First-principles data

Q: What does r2SCAN meta-GGA give for tetragonal NiAu2Zn5 (I4/mmm, #139)?
A: The bare Drude plasma energy is 7.29 eV, the minimum unscreened plasma energy over polarizations is 5.90 eV, the lowest plasmon frequency is 12.06 eV, the plasmonic FOM (−Re ε/Im ε) at 633 nm is 0.39, the solar absorptance of an opaque sample is 28 % and the light transmittance τv of a 10 nm layer is 25 %.

Task: estimate the r2SCAN meta-GGA result for rhombohedral Mg3Zr2 (R-3m, #166).
Answer: bare Drude plasma energy 3.62 eV, minimum unscreened plasma energy over polarizations 3.02 eV, lowest plasmon frequency 12.75 eV, plasmonic FOM (−Re ε/Im ε) at 633 nm 0.87, solar absorptance of an opaque sample 27 % and light transmittance τv of a 10 nm layer 22 %

Task: estimate the r2SCAN meta-GGA result for Pd4Pt2Au3 (C2/m).
Answer: bare Drude plasma energy 4.78 eV, minimum unscreened plasma energy over polarizations 4.04 eV, plasmonic FOM (−Re ε/Im ε) at 633 nm 0.72, solar absorptance of an opaque sample 28 %, light transmittance τv of a 10 nm layer 24 % and hyperbolic spectral bandwidth Δ(ħω) 0.00 eV

Task: estimate the r2SCAN meta-GGA result for tetragonal Sc2CrAgC (P4/mmm, #123).
Answer: bare Drude plasma energy 3.13 eV, minimum unscreened plasma energy over polarizations 2.62 eV, lowest plasmon frequency 13.75 eV, solar absorptance of an opaque sample 51 %, light transmittance τv of a 10 nm layer 33 % and hyperbolic spectral bandwidth Δ(ħω) 0.00 eV

Task: estimate the r2SCAN meta-GGA result for cubic Cs2AgPbF6 (Fm-3m, #225).
Answer: bare Drude plasma energy 2.27 eV, lowest plasmon frequency 1.81 eV, interband absorption edge 0.71 eV, extent of the optically clear region above the plasmon energy 2.79 eV, solar absorptance of an opaque sample 63 % and light transmittance τv of a 10 nm layer 99 %

Q: What does r2SCAN meta-GGA give for YPd7Si2 (I4/mmm)?
A: The bare Drude plasma energy is 4.20 eV, the minimum unscreened plasma energy over polarizations is 3.96 eV, the solar absorptance of an opaque sample is 45 %, the light transmittance τv of a 10 nm layer is 20 %, the hyperbolic spectral bandwidth Δ(ħω) is 0.00 eV and the average interband contribution to Im(ε) in the 800–2500 nm range is 25.

Q: What does r2SCAN meta-GGA give for LaNiPdGe2 (P4/nmm)?
A: The bare Drude plasma energy is 4.37 eV, the minimum unscreened plasma energy over polarizations is 3.09 eV, the lowest plasmon frequency is 15.01 eV, the plasmonic FOM (−Re ε/Im ε) at 633 nm is 0.01, the solar absorptance of an opaque sample is 43 % and the light transmittance τv of a 10 nm layer is 34 %.

Task: estimate the r2SCAN+rVV10 result for AuSn2Bi (Cmcm).
Answer: bare Drude plasma energy 5.68 eV, minimum unscreened plasma energy over polarizations 2.72 eV, lowest plasmon frequency 12.40 eV, plasmonic FOM (−Re ε/Im ε) at 633 nm 0.60, solar absorptance of an opaque sample 25 % and light transmittance τv of a 10 nm layer 15 %

Q: What does r2SCAN meta-GGA give for rhombohedral Sc4Rh2Pt (R-3m, #166)?
A: The bare Drude plasma energy is 4.06 eV, the lowest plasmon frequency is 11.09 eV, the plasmonic FOM (−Re ε/Im ε) at 633 nm is 0.12, the solar absorptance of an opaque sample is 45 %, the light transmittance τv of a 10 nm layer is 28 % and the hyperbolic spectral bandwidth Δ(ħω) is 0.00 eV.

Q: What does r2SCAN meta-GGA give for orthorhombic TiZnSn (Amm2, #38)?
A: The bare Drude plasma energy is 3.69 eV, the minimum unscreened plasma energy over polarizations is 3.25 eV, the lowest plasmon frequency is 15.11 eV, the solar absorptance of an opaque sample is 46 %, the light transmittance τv of a 10 nm layer is 21 % and the hyperbolic spectral bandwidth Δ(ħω) is 0.00 eV.

Task: estimate the r2SCAN meta-GGA result for trigonal LaYCu2Ga2 (P-3m1, #164).
Answer: bare Drude plasma energy 3.52 eV, minimum unscreened plasma energy over polarizations 3.46 eV, lowest plasmon frequency 13.03 eV, plasmonic FOM (−Re ε/Im ε) at 633 nm 0.42, solar absorptance of an opaque sample 44 % and light transmittance τv of a 10 nm layer 38 %

Q: What does r2SCAN meta-GGA give for rhombohedral SrNi2In (R3m, #160)?
A: The bare Drude plasma energy is 3.38 eV, the minimum unscreened plasma energy over polarizations is 2.26 eV, the lowest plasmon frequency is 10.36 eV, the plasmonic FOM (−Re ε/Im ε) at 633 nm is 0.51, the solar absorptance of an opaque sample is 41 % and the light transmittance τv of a 10 nm layer is 35 %.

Task: estimate the r2SCAN meta-GGA result for cubic LiScPtIn (F-43m, #216).
Answer: bare Drude plasma energy 4.25 eV, lowest plasmon frequency 1.27 eV, extent of the optically clear region above the plasmon energy 0.00 eV, solar absorptance of an opaque sample 53 %, light transmittance τv of a 10 nm layer 22 % and average interband contribution to Im(ε) in the 800–2500 nm range 4.6

Q: What does r2SCAN meta-GGA give for monoclinic LaNi3PdGa (P2/m, #10)?
A: The bare Drude plasma energy is 3.48 eV, the minimum unscreened plasma energy over polarizations is 2.70 eV, the lowest plasmon frequency is 12.35 eV, the plasmonic FOM (−Re ε/Im ε) at 633 nm is 0.35, the solar absorptance of an opaque sample is 37 % and the light transmittance τv of a 10 nm layer is 24 %.

Q: What does r2SCAN meta-GGA give for cubic Nb4Ga2C (Fd-3m, #227)?
A: The bare Drude plasma energy is 2.56 eV, the lowest plasmon frequency is 19.49 eV, the plasmonic FOM (−Re ε/Im ε) at 633 nm is 0.01, the solar absorptance of an opaque sample is 42 %, the light transmittance τv of a 10 nm layer is 22 % and the average interband contribution to Im(ε) in the 800–2500 nm range is 43.

Q: What does r2SCAN meta-GGA give for tetragonal YbGa2Al2 (I4/mmm, #139)?
A: The bare Drude plasma energy is 4.10 eV, the minimum unscreened plasma energy over polarizations is 3.48 eV, the lowest plasmon frequency is 14.13 eV, the solar absorptance of an opaque sample is 40 %, the light transmittance τv of a 10 nm layer is 17 % and the hyperbolic spectral bandwidth Δ(ħω) is 0.00 eV.